| Crystal | Case | Method | Remark | Result |
|---|---|---|---|---|
| amorphous InGaZnO_x (In/Ga/Zn molar ratio 2/1/1) | O atom (bonded to 1 In and 2 Zn at 1.92 to 2.08 Å), no defects, quench #2 | LAK on r2SCAN geometries | such values missed their lab check; a learned potential made the glass | ¹⁷O NMR quadrupolar coupling parameter C_Q 2.43 MHz |
| anatase TiO2 with 1 Y for Ti and 1 V for Ti in 8 formula units | lowest arrangement found, stress-free, space group Cm | r2SCAN+rVV10 | not checked against measurements; functionals give different space groups | maximum O displacement from the ideal position 0.59 angstrom |
| Si-N bond breaking by H2O (H₃PO₄-assisted, aqueous, Si3N4 cluster model Si(OH)₃-N(SiH₃)₂) | associative attack at 1 molar etchant, with 3 more water molecules included explicitly | LC-ωPBE-D3(BJ)/SMD//B3LYP-D4 | this method missed its lab check; in ωB97M-V/SMD it lies below a neighboring minimum, so is no barrier from that side | Gibbs free energy of the second transition state (H transfer) relative to the separated reactants at 25 °C 45.4 kJ/mol; TS3 free energy vs. free reactants (Si-N bond rupture, 25 °C) 46.7 kJ/mol |
| Fe:Hf₀.₅Zr₀.₅O₂ in the antipolar Pbca phase, 6.25 cation% Fe, with compensating V_O on 1.56% of O sites | no applied stress, one SQS realization with cell contents Hf₁₅Zr₁₅Fe₂O₆₃ | DFT-LDA | not checked against measurements | shortest pseudocubic lattice parameter 4.961 angstrom; second-longest pseudocubic lattice parameter 5.018 angstrom; length of the longest pseudocubic cell edge 5.175 angstrom |
| CF₃C(O)O* dissociation to CF₂C(O)O* + F* at the (0001) surface of ruthenium | - | rev-vdW-DF2 | this method missed its lab check | forward barrier Ea,fwd, referenced to the adsorbed reactant 1.01 eV |
| Y:HfO₂ in the antipolar Pbca phase, 12.5 cation% Y, with compensating V_O on 3.12% of O sites | no applied stress, one SQS realization with cell contents Hf₂₈Y₄O₆₂ | DFT-LDA | not checked against measurements | energy above the polar orthorhombic phase (Pca2_1) -3.0 meV per formula unit |
| adlayer of WCp on Si-terminated tetragonal WSi2(112) | lateral cell area: 1.66 nm² | rev-vdW-DF2 | not checked against measurements | average formation energy per adsorbed species at 4.2 per square nanometre, referred to solid tungsten and the gases CH₄ and H₂ 4.76 eV |
| pristine (0001) face of beta-Si₃N₄ | band of the antisymmetric C-H stretch of CH3 bonded to N (the higher in wavenumber of 2 such; 4 modes per cell) at the reacting site after the step Hf(NEtMe)4 → Hf(NEtMe)3* + NEtMe*, A_cell = 1.5 nm² | rev-vdW-DF2 | the product may have lower forms | mean bond distance of the stretching bonds 1.101 angstrom |